Computed values

Compound, Space group, Case, Method, Remark, Result
ordered Mg0.25Hg0.75Se, Pc, -, DFT-PBEsol, -, calculated bandgap energy 0.00 eV
EuGa8Sr, C2/m, -, DFT-r2SCAN, doubtful: it includes the strain energy of another functional's geometry, formation enthalpy -0.49 eV per atom
HfGeO4, C2/m, -, DFT-r2SCAN, doubtful: two programs disagree under PBEsol, average nearest-neighbor distance 1.837 Å
NbSe2, P6_3/mmc, "-3% equibiaxial strain in (0001), other strain components zero", GFN1-xTB (tight binding), -, N(E) within ~0.4 eV of EF 0.944 states/eV per atom; E(ε) − E(0) 14.08 meV/atom; half-trace of the in-plane stress tensor (compression negative) -4.805 GPa
Li6O6U, R-3m, -, DSH, -, calculated bandgap energy 6.50 eV
CaGa6Hg, P4/mmm, P = 5 GPa, DFT-HSE06, -, N(E) within ~0.2 eV of EF 0.193 states/eV per atom
Te2V, P-3m1, -, rVV10, doubtful: the cell is unstable against strain in DFT, K0 36 GPa
AuBiCs2, Cmcm, (100) in-plane biaxial strain of +3%, DFT-HSE06, -, atomic volume 47.6 Å3/atom
CoLaZn, P-62m, -, HLE17, -, N(E) within ~0.2 eV of EF 0.715 states/eV per atom
Cr3MnO8, Cm, -, PET-OMat-S (machine-learned potential), -, Voigt–Reuss–Hill shear modulus 50.62 GPa; E_Hill 134.5 GPa; Poisson's ratio from the Hill-averaged bulk and shear moduli 0.329; longitudinal acoustic velocity (polycrystalline average) 6.987 km/s; transverse sound velocity vt of the polycrystalline aggregate 3.529 km/s; Debye temperature derived from elastic moduli 521.3 K
HgMgSe3TeZn2, Cm, (001) in-plane biaxial strain of +1.5%, DFT-r2SCAN, -, atomic volume 26.9 Å3/atom
C4H9As7, P2_1/m, -, rVV10, -, atomic volume 15.7 Å3/atom
Ag4Ga3InSr2, P-4m2, -, PET-OMAD-S (machine-learned potential), -, formation enthalpy -0.32 eV per atom
Ag2Ni5Sb, I4/mmm, -, MACE-MPA-0 (machine-learned potential), -, formation enthalpy 0.05 eV per atom
Bi3Ga3InP, Pmm2, -, DFT-r2SCAN, -, atomic volume 30.1 Å3/atom
Rb2I3BrF2, I4mm, -, DFT-PBEsol, -, softest optical mode frequency at q = 0 (negative if unstable) 29.92 1/cm
NbIr, P4/mmm, +2% uniaxial strain along [001], DFT-r2SCAN, -, mean strain normal to the load axis -0.662 %
CrIr, P4/mmm, -, DFT-PBEsol, -, N(E) within ~0.4 eV of EF 1.042 states/eV per atom; largest single-site spin moment (m_max) 0.677 Bohr magnetons; MAE (positive for easy axis) -0.053 meV/atom; magnetocrystalline anisotropy energy per unit volume (positive values favor an easy axis) -0.661 MJ/m³; M_orb for the most magnetic atomic species 0.010 Bohr magnetons
LaScOSe2, P4/nmm, -, DFT-r2SCAN, -, formation enthalpy -2.67 eV per atom
La2PdCuSb2O2, P-4m2, -, DFT-HSE06, -, calculated bandgap energy 0.00 eV
scheelite O4SrW, I4_1/a, -, mBJ, -, hole eff. mass (directional harmonic avg.) 3.193 m0
Si4GeSn3, P3m1, -1.6% biaxial strain in the (0001) plane, N12, -, atomic volume 24.4 Å3/atom
HfTe2, P-3m1, -, optB88-vdW, -, softest optical mode frequency at q = 0 (negative if unstable) 74.29 1/cm
HP1-SiS2, P21/c, +2.4% shear strain between [010] and [100], TASK, -, electron effective mass 0.75 m0